{"compound": "CH3CH2CH3* → CH3CH2CH2* + H* on the Si-terminated TaSi2(10-12) surface", "method": "r²SCAN+rVV10//rev-vdW-DF2", "remark": "not checked against measurements", "ΔE_rxn (species adsorbed separately) [eV]": -0.39}
{"compound": "V (single atom) / free-standing pristine 1L InSe", "method": "HSE06+rVV10 on r²SCAN+rVV10 geometries", "remark": "not checked against measurements; the highest hop lies on one face, not in the crossing", "through-plane migration barrier across the sheet from the deepest site [eV]": 1.36}
{"compound": "trimethylgallium molecule adsorbed on the bare (10-10) surface of AlN", "system": "coverage 1.08 per nm², reacted: split into GaCH3 (on Al and N) and 2 × CH3 (on Al), 2 Ga-C bonds opened", "method": "ωB97M-V//r²SCAN+rVV10", "remark": "not checked against measurements; other products may be lower", "energy of reactive adsorption from the gas phase, negative for exothermic adsorption [eV]": -2.65}
{"compound": "β-Si3N4(0001) with a mixed termination of 6.0 NH2 nm⁻² and 6.0 NH nm⁻²", "system": "etch step (*N)2GeF2 + H2O(g) → (*N)GeF2(OH) + *NH (H2O breaking the Ge-N back bond; once the site has reacted with 1 HF; Ge in place of the reacting Si atom; the site also has a dative bond to *NH2), cell area 1.50 nm²", "method": "r²SCAN+rVV10", "remark": "charges from the smooth valence density", "atoms-in-molecules charge on the reacting nitrogen atom in the transition structure [e]": -2.09, "atoms-in-molecules charge on the reacting germanium atom in the transition structure [e]": 2.44, "atoms-in-molecules charge on the reacting oxygen atom in the transition structure [e]": -1.29, "atoms-in-molecules charge on the reacting hydrogen atom in the transition structure [e]": 0.55}
{"compound": "α-cristobalite SiO2(101) with 4.9 single silanols per nm²", "system": "O atom (in C4H12NO3Si; bonded to 2 O) of the adsorbed product of the step O-SiMe2(NMe2)* + O3 → O-SiMe2(NMeCH2-OOOH)* (earlier: SiMe2(NMe2)2 binds at O-H and loses NMe2 as HNMe2), coverage 0.61 per nm²", "method": "HSE06 ΔSCF on r²SCAN+rVV10 geometries", "remark": "its lab check passed, but had no case like this; the product may have lower forms; less sure, as electrons probably drifted into a level that the hole pulls down", "BE(O 1s) relative to E_vac of the surface prior to adsorption (single-line experimental calibration) [eV]": 541.03, "oxygen 1s core-electron binding energy shift (ΔCEBE) from the same level in the substrate [eV]": 3.08}
{"compound": "the product complex of the gas-phase ligand exchange WF6 + Al(N(CH3)2)3 → W(N(CH3)2)F5 + Al(N(CH3)2)2F", "system": "singlet", "method": "r²SCAN-D4//ωB97X-D3(BJ)", "remark": "not checked against measurements", "enthalpy at 298 K with respect to the infinitely separated reactants [kJ/mol]": -157.0}
{"compound": "amorphous InGaZnO4 of low density (5.53 g/cm³)", "system": "nearest metal to an H on metal at an O vacancy holding two H (charge +2)", "method": "r²SCAN ΔSCF", "remark": "not checked against measurements; a learned potential made the glass; without the cell's charged background, about 0.2 eV higher per unit of positive charge; some sites include a lasting rearrangement of the glass", "ΔE_B(Ga 2p) relative to the Ga average in the defect-free film (mean of 4 sites where the atom is Ga) [eV]": 0.25, "Ga 2p BE shift vs. the defect-free film's Ga mean (lowest of 4 Ga sites) [eV]": -0.03, "highest gallium 2p binding-energy shift among the 4 sites occupied by gallium, with that element's mean in the defect-free film taken as zero [eV]": 0.57}
{"compound": "(2,4-dimethylpentadienyl)(ethylcyclopentadienyl)ruthenium adsorbed on hydroxylated monoclinic ZrO2(-111), with 4.5 bridging OH per nm²", "system": "0.75 intact molecules per nm²", "method": "ωB97M-V//r²SCAN+rVV10", "remark": "not checked against measurements", "electronic adsorption energy ΔE_ads, exothermic negative [eV]": -1.13}
{"compound": "amorphous In-Ga-Zn-O (In:Ga:Zn = 1:1:2)", "system": "In atom (bonded to 4 O; to 5 O without the defect; 2.13 Å from the defect) at an O vacancy (charge 0; the missing O was bonded to 2 In and 2 Zn; nearest metals Zn at 1.7 Å, In at 2.0 Å, In at 2.1 Å, Zn at 2.4 Å and In at 3.2 Å)", "method": "DFT (r2SCAN)", "remark": "not checked against measurements; a learned potential made the glass; with the core hole its sign may differ", "initial-state contribution to the In 1s binding energy shift from the average over In atoms in the defect-free film [eV]": 0.75, "initial-state ΔBE(In 1s) vs. the same atom without the defect [eV]": 0.27}
{"compound": "Rh2Si", "space_group": "Pnma", "system": "jump of one host Rh atom into a neighboring Rh vacancy, 2.81 Å jump with fractional vector 0.32, -0.5, 0.14, from the 4c Rh site whose nearest neighbor is Si at 2.39 Å to an equivalent one", "method": "RPBE + a wind-force scattering model", "remark": "the same calculation in r2SCAN missed its lab check; its sign is often wrong in transition metals", "wind effective charge–resistivity product K for current along the hop direction (negative if the atom is pushed with the electrons) [micro-ohm cm]": -169}
{"compound": "wurtzite AlN with 8.33% Zn and 8.33% Hf on the cation sublattice", "system": "(0001) growth plane, -3% biaxial strain, disorder represented by a single quasi-random Al40Zn4Hf4N48 supercell", "method": "r²SCAN+rVV10", "N effective coordination number": 3.9, "mean bond distance of N to its bonded neighbours [Å]": 1.884}
{"compound": "(Y, Li) co-doped anatase TiO2 (1 Y_Ti + 1 Li_i in 8 f.u.)", "system": "minimum-energy configuration among those examined, no residual stress, sp. gr. P1, anatase parent-cell axes (a ≤ b), monodomain at constant strain and 0 K", "method": "DFT-PBEsol", "remark": "the same calculation in r2SCAN+rVV10 missed its lab check; functionals give different space groups; the cell is polar, so this may be a frozen ferroelectric's response", "mean static relative permittivity": 46.0, "static ε_r (E ∥ a)": 38.5, "static dielectric tensor component ε_bb": 76.6, "static permittivity parallel to the c axis": 22.9}
{"compound": "BaTiO3 with the ilmenite structure", "system": "unstressed", "method": "r²SCAN+rVV10", "remark": "not checked against measurements; the ilmenite-type cell's phonons weren't tested", "relative energy (perovskite = 0) [meV per formula unit]": 777.3}
{"compound": "dissociation of adsorbed cyclo[C(CHCH2)CHCHCHCH] into cyclo[C(CHCH)CHCHCHCH]* and H* on Ni(111)", "method": "rev-vdW-DF2", "remark": "not checked against measurements", "ΔE_rxn (species adsorbed separately) [eV]": -0.01}
{"compound": "polar orthorhombic (Pca21) ZrO2 with Y on 6.25% of the cation sites and compensating vacancies on 1.56% of the O sites, with the dopants filling adjacent cation planes in turn, normal to the polar phase's b axis", "system": "stress-free, Zr30Y2O63 cell, single domain, axis 1 the long one and 3 along the polarization as counted from fluorite", "method": "DFT (r2SCAN)", "remark": "not checked against measurements", "elastic stiffness C44 [GPa]": 80, "elastic stiffness C55 [GPa]": 70, "elastic stiffness C66 [GPa]": 107}
{"compound": "O(2×1)/Mo(110) with threefold-hollow adsorption at θ_O = 0.5", "system": "O atom (bonded to C, and to 3 Mo of the surface) of intact adsorbed hexafluoroacetylacetone (enol), adsorbed at an areal density of 0.89/nm²", "method": "r²SCAN on r²SCAN+rVV10 geometries", "remark": "at best metastable, as a reacted form is lower", "atoms-in-molecules (AIM) charge on O in the ground state [e]": -1.22, "Q_Bader of O (final state, incl. core-hole charge) [e]": -0.77, "screening electrons gained by the adsorbate with the core hole (Bader count, which overstates charge transfer)": 0.53}